compound  symmetry  system  method  remark  result
SiO2/Si(001)  -  Si atom (bonded to 4 Si at 2.34 to 2.37 Å; 4.4 Å from the defect's centre; 2.4 Å into the Si from the interface) at P on Si's site with added H (charge 0; 3.2 Å into the Si from the interface) in a stack  PBEsol ΔSCF on HSE06 geometries  atoms' shifts narrowly missed their lab check; one small model of the interface; the frozen core made Si's shifts 12% too large in test molecules  Si 2p core-level shift relative to the same atom in the defect-free structure -0.02 eV; initial-state contribution to the Si 2p core-level shift relative to the same atom without the defect -0.02 eV; final-state contribution to the Si 2p core-level shift relative to the same atom without the defect 0.00 eV
Si2N2O  Cmc21  C on N's site next to a vacancy of N, charge +2, atom: Si with 1 O at 1.60 Å, 1 N at 1.68 Å and 1 C at 1.70 Å, 1.7 Å from the defect  r2SCAN ΔSCF  such values missed their lab check; the frozen core may make Si's shifts 10 to 20% too large  binding-energy shift of the Si 2p photoemission peak from its position in the defect-free material 0.56 eV; initial-state contribution to the Si 2p core-level shift relative to the perfect crystal 0.98 eV; final-state relaxation contribution to the Si 2p BE shift from the perfect-lattice value -0.42 eV
fully strained Si0.5Ge0.5 on Si(001)  -  Si atom (bonded to 2 Si at 2.36 Å and 1 Ge at 2.47 Å; 2.1 Å from the defect's centre; 0.7 Å into the Si from the interface) at a Ge vacancy (charge -1; spin moment 1 μB; 0.7 Å into the Si0.5Ge0.5 from the interface) in a stack  r2SCAN ΔSCF on HSE06 geometries  atoms' shifts narrowly missed their lab check; one small model of the interface; the mean of any spin-split line; includes a wider rearrangement of the stack; atoms move off their sites; the frozen core made Si's shifts 12% too large in test molecules; includes this model's interface dipole  Si 2p CLS vs. the mean BE in the defect-free Si0.5Ge0.5 interior -0.87 eV
amorphous InGaZnO4 capped with amorphous SiO2 (model no. 2)  -  Si atom (bonded to 1 H at 1.53 Å and 3 O at 1.58 to 1.60 Å; bonded to the added H; 3.4 Å into the amorphous SiO2 from the interface) at an O vacancy with added 2 H (charge +2; 1.1 Å into the amorphous SiO2 from the interface) in a stack  HSE06 ΔSCF  atoms' shifts narrowly missed their lab check; one small model of the interface; the frozen core made Si's shifts 12% too large in test molecules  core-level shift (CLS) of Si 2p from its mean binding energy inside the pristine (defect-free) amorphous SiO2 0.61 eV
SiO2 on Si0.5Ge0.5(001) strained to Si  -  Si atom (bonded to 1 H at 1.57 Å, 2 Si at 2.33 to 2.34 Å and 1 Ge at 2.36 Å; bonded to the added H; 8.8 Å into the Si0.5Ge0.5 from the other interface) at interstitial H (charge +1; 8.3 Å into the Si0.5Ge0.5 from the interface) in a stack  HSE06 ΔSCF  atoms' shifts narrowly missed their lab check; one small model of the interface; the alloy is an ordered stand-in; the frozen core made Si's shifts 12% too large in test molecules  Si 2p CLS vs. the mean BE in the defect-free Si0.5Ge0.5 interior 0.88 eV
HfO2/SiO2 on Si(001)  -  added Si atom (bonded to 4 O at 1.61 to 1.66 Å; 1.9 Å into the amorphous HfO2 from the SiO2/HfO2 interface nearest the channel's lower face) at Si on Hf's site (charge 0; 1.9 Å into the amorphous HfO2 from the SiO2/HfO2 interface nearest the channel's lower face) in a stack  PBEsol ΔSCF on HSE06 geometries  atoms' shifts narrowly missed their lab check; one small model of the interface; includes a wider rearrangement of the stack; a final state kept from drawing electrons into an empty level; the frozen core made Si's shifts 12% too large in test molecules; includes this model's interface dipole  binding-energy shift of the Si 2p photoemission line from its mean position in the defect-free Si interior 3.23 eV; Si 2p initial-state shift with respect to the average binding energy in the interior of the silicon without the defect 1.48 eV; total minus initial-state Si 2p binding energy shift, both relative to the interior average of the defect-free Si 1.75 eV
heterostructure of SiO2 on 4H-SiC with (11-20) substrate orientation  -  Si atom (bonded to 3 O at 1.59 to 1.63 Å and 1 Si at 2.39 Å; 1.1 Å from the defect's centre; 4.2 Å into the amorphous SiO2 from the interface) at an O vacancy (charge 0; 3.1 Å into the amorphous SiO2 from the interface) in a stack  HSE06 ΔSCF  atoms' shifts narrowly missed their lab check; one small model of the interface; the frozen core made Si's shifts 12% too large in test molecules; includes this model's interface dipole  ΔE_B(Si 2p) relative to the mean E_B inside the 4H-SiC without the defect 1.73 eV
Si4O5N2/Si(001)  -  Si atom (bonded to 2 O at 1.66 to 1.75 Å, 1 N at 1.72 Å and 1 Si at 2.58 Å; 1.8 Å from the defect's centre; 1.3 Å into the amorphous Si4O5N2 from the interface) at an N vacancy (charge +1; 0.4 Å into the amorphous Si4O5N2 from the interface) in a stack  PBEsol ΔSCF on HSE06 geometries  atoms' shifts narrowly missed their lab check; one small model of the interface; atoms move off their sites; the frozen core made Si's shifts 12% too large in test molecules  Si 2p core-level shift relative to the same atom in the defect-free structure 0.45 eV; initial-state contribution to the Si 2p core-level shift relative to the same atom without the defect 1.23 eV; final-state contribution to the Si 2p core-level shift relative to the same atom without the defect -0.78 eV
o-Hf0.5Zr0.5O2(100) on a-SiO2  -  Si atom (bonded to 1 H at 1.57 Å, 2 O at 1.61 to 1.67 Å and 1 Zr at 2.83 Å; bonded to the added H; 0.2 Å into the amorphous SiO2 from the interface) at an O vacancy with added H (charge -1; 0.3 Å into the amorphous SiO2 from the interface) in a stack  HSE06 ΔSCF  atoms' shifts narrowly missed their lab check; one small model of the interface; the alloy is an ordered stand-in; atoms move off their sites; the frozen core made Si's shifts 12% too large in test molecules  core-level shift (CLS) of Si 2p from its mean binding energy inside the pristine (defect-free) amorphous SiO2 -2.33 eV
4H-carborundum  -  selenium incorporated on the carbon sublattice (Se_{C}), 4H polytype, charge 0, on the C site with 4 Si at 1.88 to 1.90 Å, atom: Si with 3 C at 1.86 Å, 1 Se at 2.47 Å and 3 Si at 2.50 to 2.51 Å, 2.5 Å from the defect  PBEsol ΔSCF on r2SCAN geometries  such values missed their lab check; the frozen core may make Si's shifts 10 to 20% too large  silicon 2p core-electron binding energy minus its value at the same site in the defect-free lattice -0.91 eV; ΔE_B(Si 2p) relative to the perfect-crystal Si site average -0.93 eV
a-Al2O3 on a-SiO2  -  Si atom (bonded to 1 H at 1.47 Å and 3 O at 1.62 to 1.63 Å; bonded to the added H; 2.6 Å into the amorphous SiO2 from the interface) at interstitial H (charge -1; 3.8 Å into the amorphous SiO2 from the interface) in a stack  HSE06 ΔSCF  atoms' shifts narrowly missed their lab check; one small model of the interface; atoms move off their sites; the frozen core made Si's shifts 12% too large in test molecules  Si 2p core-level shift relative to the same atom in the defect-free structure -1.52 eV
zircon-type hafnium(IV) silicate  -  copper incorporated on the hafnium sublattice (Cu_{Hf}), charge -3, atom: Si with 4 O at 1.59 to 1.65 Å, 3.0 Å from the defect  PBEsol ΔSCF on r2SCAN geometries  such values missed their lab check; the frozen core may make Si's shifts 10 to 20% too large  binding-energy shift of the Si 2p photoemission peak from its position in the defect-free material -1.30 eV
Hf0.5Zr0.5O2-on-SiO2 dielectric stack on the (001) surface of silicon  -  Si atom (bonded to 4 Si at 2.34 to 2.35 Å; 2.7 Å from the defect's centre; 7.1 Å into the Si from the Si/SiO2 interface at the channel's lower face) at interstitial H (charge -1; 7.4 Å into the Si from the Si/SiO2 interface at the channel's lower face) in a stack  HSE06 ΔSCF  atoms' shifts narrowly missed their lab check; one small model of the interface; the frozen core made Si's shifts 12% too large in test molecules  Si 2p core-level shift relative to the same atom in the defect-free structure -0.49 eV
SiO2 on Si0.75Ge0.25(001) strained to Si  -  Si atom (bonded to 3 O at 1.63 to 1.65 Å and 1 Si at 2.38 Å; 2.2 Å from the defect's centre; 0.1 Å into the amorphous SiO2 from the interface) at a Si vacancy (charge 0; 2.0 Å into the Si0.75Ge0.25 from the interface) in a stack  HSE06 ΔSCF  atoms' shifts narrowly missed their lab check; one small model of the interface; the alloy is an ordered stand-in; atoms move off their sites; the frozen core made Si's shifts 12% too large in test molecules  Si 2p core-level shift relative to the same atom in the defect-free structure 0.88 eV
ZrO2/SiO2 on Si(001)  -  Si atom (bonded to 2 O at 1.63 to 1.64 Å and 2 Si at 2.32 to 2.37 Å; 4.4 Å from the defect's centre; 0.5 Å into the Si from the Si/SiO2 interface at the channel's upper face) at interstitial H (charge +1; 1.0 Å into the amorphous SiO2 from the Si/SiO2 interface at the channel's upper face) in a stack  PBEsol ΔSCF on HSE06 geometries  atoms' shifts narrowly missed their lab check; one small model of the interface; the frozen core made Si's shifts 12% too large in test molecules  binding-energy shift of the Si 2p photoemission line from its mean position in the defect-free Si interior 1.71 eV; Si 2p initial-state shift with respect to the average binding energy in the interior of the silicon without the defect 1.06 eV; total minus initial-state Si 2p binding energy shift, both relative to the interior average of the defect-free Si 0.65 eV
slab of GaN with SiO2-covered polar faces  -  Si atom (bonded to 3 O at 1.62 to 1.64 Å and 1 Si at 2.39 Å; 1.7 Å from the defect's centre; 4.3 Å into the amorphous SiO2 from the interface at the N face (000-1) of GaN) at an O vacancy (charge 0; 2.7 Å into the amorphous SiO2 from the interface at the N face (000-1) of GaN) in a stack  PBEsol ΔSCF on HSE06 geometries  atoms' shifts narrowly missed their lab check; one small model of the interface; the frozen core made Si's shifts 12% too large in test molecules  core-level shift (CLS) of Si 2p from its mean binding energy inside the pristine (defect-free) amorphous SiO2 -0.69 eV; initial-state (IS) core-level shift ΔE_IS of Si 2p, with the mean binding energy inside the defect-free amorphous SiO2 taken as zero -0.03 eV; final-state term in ΔE_B(Si 2p), taking the interior mean of the defect-free amorphous SiO2 as zero -0.66 eV